DFT results

compound, space group, observed, method, shear elastic modulus [GPa], Young's modulus E [GPa]
Na26GaNb7O32, P1, -, DFT (r2SCAN), 40, 101
K2NiTe2, Immm, -, r2SCAN+rVV10, 10, 27
Pd4Pt2Au3Bi, "P4mm, tetragonal", -, r2SCAN+rVV10, 34, 97
LaBi7Fe6(BO3)14, "R-3, rhombohedral", -, r2SCAN+U, 57, 149
CsLiGa2Te2Se2, I-4m2, -, r2SCAN+rVV10, 19, 49
Cu13Ge2, "P-1, triclinic", -, DFT (r2SCAN), 46, 124
Rh5AgSn2, I41/amd, -, DFT (r2SCAN), 71, 189
Ca3Hf5Zr2N10, "R-3m, rhombohedral", -, DFT (r2SCAN), 153, 369
Sr2PdBON, "P4/nmm, tetragonal", -, r2SCAN+rVV10, 60, 152
BaIr2Zn2, "I4/mmm, tetragonal", -, DFT (r2SCAN), 43, 114
Y8Rh3Pd21, "P4mm, tetragonal", -, DFT (r2SCAN), 61, 161
BaCa4Si2N6, "C2/c, monoclinic", -, DFT (r2SCAN), 42, 110
Ta3B2, "P4/mbm, tetragonal", -, DFT (r2SCAN), 199, 481
Lu3Mg2GaGe2O12, "P1, triclinic", -, DFT (r2SCAN), 98, 252
CaFe3Ni2, "P6/mmm, hexagonal", -, DFT (r2SCAN), 50, 131
Mg23ZnSb4As4N8, "Pmm2, orthorhombic", -, DFT (r2SCAN), 71, 169
Mn13V2O30, R-3, -, r2SCAN+U+rVV10, 34, 86
tripotassium phosphate, "Pnma, orthorhombic", -, DFT (r2SCAN), 21, 55
ZnInAlO4, "Cmcm, orthorhombic", -, DFT (r2SCAN), 70, 185
LiCaZnSiC6, "P-3m1, trigonal", -, DFT (r2SCAN), 83, 201
L12 titanium trialuminide, -, "TiAl3 (DO_22, I4/mmm): Young's modulus 216 GPa (298 K); TiAl3 (tI8, I4/mmm): shear modulus 93 GPa (polycrystal, average of single-crystal constants)", DFT-PBEsol, 75, 184
CuMgSi3N5, "Cc, monoclinic", -, r2SCAN+rVV10, 103, 264
Ti4SnC3, P63/mmc, -, DFT (r2SCAN), 138, 331
LiCuGaAlS4, I-4, -, r2SCAN+rVV10, 31, 81
Li2O, P42/mnm, Li2O (Fm-3m): Young's modulus 140 GPa (ceramic), DFT (r2SCAN), 31, 80
IrAg27Al4, "Pm-3m, cubic", -, DFT (r2SCAN), 32, 87
FeCoSb, F-43m, -, DFT (r2SCAN), 61, 160
Ni3ZnC, Pm-3m, -, DFT (r2SCAN), 60, 166
CaMgCl4, "I41/a, tetragonal", -, r2SCAN+rVV10, 10, 29
Rb3Bi7O9Te3, "P63, hexagonal", -, DFT (r2SCAN), 9, 23
IrBi2, "Pa-3, cubic", -, DFT (r2SCAN), 21, 59
Mg2Pt3O8, R-3m, -, DFT (r2SCAN), 43, 119